We ran DFT (r2SCAN) on trigonal InTiHfN in #164 and found that its lattice parameter a is 3.163 Å and its c lattice constant is 14.39 Å.
When the (100) surface of BaIr2As2 in I4/mmm (8.1 Å film) is calculated with HISS+SOC, the mean density of states in a window of roughly ±0.2 eV centred on EF is 0.177 states/eV per atom.
We ran hybrid DFT (HSE06) on the rhombohedral CoAuIn2Sb2(11-20) surface in #166 (8.9 Å thick film) and found that its work function is 4.5 eV.
When the neutral point defect Hf_Pt (site 1 of 5) in tetragonal Pt14HfMg in #123 (32-atom supercell, referenced to the pure elements) is calculated with MACE-MPA-0 (machine-learned potential), the energy of formation is -4.2 eV.
When P substituting for N (next to 1 Nb, 3 Ta and 2 V) in Ta2NbVN4 in Pmm2 (1 in 16) is calculated with HISS, the mean density of states in a window of roughly ±0.4 eV centred on EF is 0.039 states/eV per atom.
We ran DFT (r2SCAN) on the tetragonal AuCoBaP(100) surface in #129 (3.8 Å thick film) and found that its net spin moment is 0.2 μB per atom.
We ran SevenNet-l3i5 (machine-learned potential) on Zn6TeSe5 in C2 and found that its average volume per atom is 22 Å^3/atom.
When orthorhombic In8N3As5 in #25 is calculated with hybrid DFT (HSE06), the calculated energy of the lowest unoccupied state relative to the highest occupied state is 0.117 eV.
We ran HSE06+D3(BJ) on monoclinic Au2Cl3F in #5 and found that its average volume per atom is 22 Å^3/atom.
When monoclinic CoHf2Si2 in #12 is calculated with DFT (r2SCAN), the lattice parameter a is 9.766 Å, the unit-cell parameter b is 3.845 Å, the c lattice constant is 9.317 Å, the ρ_calc is 10.21 g/cm³, the mean nearest-neighbour (NN) spacing is 2.438 Å and the interaxial angle β in the conventional cell is 118.6 deg.
When a (0001)-cut slab of Au3Mn (with a thickness of about 9 Å) is calculated with hybrid DFT (HSE06) (remark: not the ground state; doubtful), the mean density of states in a window of roughly ±0.2 eV centred on EF is 0.373 states/eV per atom and the spin polarisation near the Fermi level is 5.20 %.
When monoclinic ZrCl2I2 in #15 is calculated with DFT (LDA) (remark: doubtful: it includes the strain energy of another functional's geometry), the E_f is -1.6 eV atom⁻¹.
When the monoclinic BeP2(001) surface in #15 (7.5 Å thick film) is calculated with HISS, the calculated lowest direct band-gap energy E_dir is 1.736 eV.
When the point defect Na_Sr (10-fold site) in palmierite-type V2Sr3O8 (1 in every 6 substituted) is calculated with DFT (r2SCAN), the calculated max. energy gap near EF is 3.708 eV and the calculated energy of the lowest unoccupied state relative to the highest occupied state is 0.000 eV. In experiments on undoped V2Sr3O8 (rhombohedral, R-3m), the optical gap is 3.85 eV (fundamental absorption boundary, optical absorption).
We ran DFT (PBEsol) on a neutral As vacancy in B2AsP in P-4m2 (32-atom cell, from the pure elements) and found that its energy of formation is 5.3 eV.
When the neutral point defect Vac_Y in cubic GaY3N in #221 (supercell of 40 atoms) is calculated with hybrid DFT (HSE06), the mean density of states in a window of roughly ±0.4 eV centred on EF is 0.297 states/eV per atom.
We ran rSCAN on the point defect P_Si (site 6 of 8) in trigonal SnGeSi4 in #156 (x_P = 12.5%) and found that its calculated energy of the lowest unoccupied state relative to the highest occupied state is 0.000 eV.
When the tetragonal Ni4TiMg3(110) surface in #123 (4.2 Å thick film) is calculated with HISS, the work function is 3.6 eV.
When tetragonal Au3BaSi in #129 is calculated with DFT (r2SCAN), the E_f is -0.6 eV atom⁻¹.
We ran r²SCAN+D4 on the tetragonal ordered Mg0.5Cd0.5S(100) surface in #115 (18.3 Å thick film) and found that its calculated lowest direct band-gap energy E_dir is 2.544 eV.
We ran BEEF-vdW on the (110) surface of SrLaAuGe in F-43m (5.3 Å film) and found that its ionisation energy is 3.2 eV.
We ran AM05 on Ba2Cd2As3 in C2/m and found that its calculated energy of the lowest unoccupied state relative to the highest occupied state is 0.040 eV.
When the neutral point defect Vac_Ga in orthorhombic Ga2SrSe2Te2 in #66 (28-atom supercell, referenced to the pure elements) is calculated with PBEsol+D3 (remark: doubtful: it includes the strain energy of another functional's geometry), the energy of formation is 3.0 eV.
We ran r²SCAN+SOC on the neutral point defect H_i in rhombohedral NbZr4N5 in #166 (supercell of 30 atoms) and found that its mean density of states in a window of roughly ±0.4 eV centred on EF is 0.314 states/eV per atom.
When the (001) surface of PbTe2 in Pnnm (7.1 Å film) is calculated with rev-vdW-DF2, the E_surf is 0.4 J m-2.
When the tetragonal CuRu4Nb3(100) surface in #139 (11.0 Å thick film) is calculated with N12, the work function is 4.2 eV.
We ran r²SCAN+D4 on the neutral point defect N_C in tetragonal Al4CN2O in #121 (40-atom supercell, referenced to the pure elements) and found that its energy of formation is -1.4 eV.
We ran DFT (PBEsol) on the rhombohedral HgNa4P2(11-20) surface in #166 (9.9 Å thick film) and found that its ionisation energy is 3.5 eV.
We ran hybrid DFT (HSE06) on Ga substituting for Ir in Cr3Ir in Pm-3n (1 in 8) (remark: doubtful: the cells may differ in a second way, such as a distortion that only some of them made, so their differences needn't come from the stated change) and found that its substitution energy is -0.3 eV.
We ran r²SCAN+SOC on tetragonal VNb2HfC4 in #139 (remark: doubtful: it includes the strain energy of another functional's geometry) and found that its E_f is -0.7 eV atom⁻¹.
We ran HSE06+D3(BJ) on an isolated sheet of trigonal Hf3S2SeTe3 in #157 (number of layers: 1) and found that its calculated lowest direct band-gap energy E_dir is 1.268 eV.
When the tetragonal Ga4Ir5Ru(101) surface in #123 (11.2 Å thick film) is calculated with vdW-DF-cx (remark: doubtful: it includes the strain energy of another functional's geometry), the E_surf is 2.6 J m-2.